Simulation summary

Within r²SCAN, Sr2NiAl2O7 (space group P-421m) is found to have a largest atomic moment of 2.04 μB, a magnetisation of 0.00 T and a lead of parallel spins over the best other order of -21.7 meV per magnetic atom.
europium oxychloride (EuOCl) (space group Pmmn) was studied in PBE, where its largest atomic moment equals 6.01 μB, its magnetisation equals 0.91 T, its size of the spin polarisation at Fermi level equals 100 % and its lead of parallel spins over the best other order equals 0.0 meV per magnetic atom.
Cs5MnO4 (space group P-1) was studied in r²SCAN, where its largest atomic moment equals 2.98 μB, its magnetisation equals 0.00 T and its lead of parallel spins over the best other order equals -25 meV per magnetic atom.
CuTiF7 (space group Imma) was studied in r²SCAN, where its largest atomic moment equals 1.20 μB, its magnetisation equals 0.00 T and its lead of parallel spins over the best other order equals -55 meV per magnetic atom.
CaMn3O6 (space group R-3) was studied in r²SCAN, where its largest atomic moment equals 3.94 μB, its magnetisation equals 0.00 T and its lead of parallel spins over the best other order equals -41 meV per magnetic atom.
Within r²SCAN, CuMo2Cl7 (space group P21/m) is found to have a largest atomic moment of 1.76 μB, a magnetisation of 0.00 T and a lead of parallel spins over the best other order of -555 meV per magnetic atom.
Within r²SCAN, EuIr4Al (space group Cmmm) is found to have a largest atomic moment of 6.56 μB, a magnetisation of 0.61 T, a size of the spin polarisation at Fermi level of 18 % and a lead of parallel spins over the best other order of 32 meV per magnetic atom.
Zr2Co3Bi2 (space group P-4m2) was studied in r²SCAN, where its largest atomic moment equals 1.56 μB, its magnetisation equals 0.27 T, its size of the spin polarisation at Fermi level equals 57 % and its lead of parallel spins over the best other order equals 22 meV per magnetic atom.
Ni2CoTe2 (space group P21/m) was studied in PBE, where its largest atomic moment equals 1.01 μB, its magnetisation equals 0.17 T, its size of the spin polarisation at Fermi level equals 1 % and its lead of parallel spins over the best other order equals 6.8 meV per magnetic atom.
Within PBE, Ba2PdMoO6 (space group Fm-3m) is found to have a largest atomic moment of 1.02 μB, a magnetisation of 0.00 T and a lead of parallel spins over the best other order of -149.2 meV per magnetic atom.
CaV2O5 (space group Pmmn) was studied in r²SCAN+rVV10, where its largest atomic moment equals 0.69 μB, its magnetisation equals 0.00 T and its lead of parallel spins over the best other order equals -21 meV per magnetic atom.
Within r²SCAN, CuCdO2 (space group P21/m) is found to have a largest atomic moment of 0.52 μB, a magnetisation of 0.00 T and a lead of parallel spins over the best other order of -101 meV per magnetic atom.
Within r²SCAN, Cr5TeI8 (space group C2/m) is found to have a largest atomic moment of 3.71 μB, a magnetisation of 0.00 T and a lead of parallel spins over the best other order of -12 meV per magnetic atom.
Within r²SCAN+U, Li2Mn3Fe2O10 (space group Cm) is found to have a largest atomic moment of 3.81 μB, a magnetisation of 0.21 T and a lead of parallel spins over the best other order of -106 meV per magnetic atom.
Within r²SCAN, CaEu3Ni4 (space group Pmm2) is found to have a largest atomic moment of 6.80 μB, a magnetisation of 1.36 T and a size of the spin polarisation at Fermi level of 71 %.
Within r²SCAN+U, MgMn2PdO6 (space group Cmmm) is found to have a largest atomic moment of 2.79 μB, a magnetisation of 0.69 T, a size of the spin polarisation at Fermi level of 58 % and a lead of parallel spins over the best other order of 8.5 meV per magnetic atom.
Within r²SCAN+U, CoThI5Br (space group P1) (remark: the magnetic order is undecided) is found to have a largest atomic moment of 2.65 μB, a magnetisation of 0.00 T and a lead of parallel spins over the best other order of 0.0 meV per magnetic atom.
Within PBE, TaMnNi2 (space group I4/mmm) is found to have a largest atomic moment of 2.22 μB, a magnetisation of 0.55 T, a size of the spin polarisation at Fermi level of 39 % and a lead of parallel spins over the best other order of 16 meV per magnetic atom.
Fe2ReAl (space group P4/mmm) was studied in r²SCAN, where its largest atomic moment equals 2.47 μB, its magnetisation equals 0.00 T, its size of the spin polarisation at Fermi level equals 0.0 % and its lead of parallel spins over the best other order equals -303 meV per magnetic atom.
Ca3Cu2O4Cl2 (space group I4/mmm) was studied in r²SCAN, where its largest atomic moment equals 0.49 μB, its magnetisation equals 0.00 T and its lead of parallel spins over the best other order equals -63 meV per magnetic atom.
Within r²SCAN+U+rVV10, rubidium nickel tribromide (RbNiBr3) (space group P63/mmc) is found to have a largest atomic moment of 1.62 μB, a magnetisation of 0.00 T and a lead of parallel spins over the best other order of -10 meV per magnetic atom.
NiP2O5F2 (space group C2) was studied in r²SCAN+U, where its largest atomic moment equals 1.73 μB, its magnetisation equals 0.00 T and its lead of parallel spins over the best other order equals -1 meV per magnetic atom.
SrLa3Cu4O12 (space group Im-3) was studied in r²SCAN, where its largest atomic moment equals 0.40 μB, its magnetisation equals 0.00 T, its size of the spin polarisation at Fermi level equals 0.0 % and its lead of parallel spins over the best other order equals -8.9 meV per magnetic atom.
ScCo3B2 (space group P6/mmm) was studied in r²SCAN, where its largest atomic moment equals 0.55 μB, its magnetisation equals 0.00 T, its size of the spin polarisation at Fermi level equals 0.0 % and its lead of parallel spins over the best other order equals -13 meV per magnetic atom.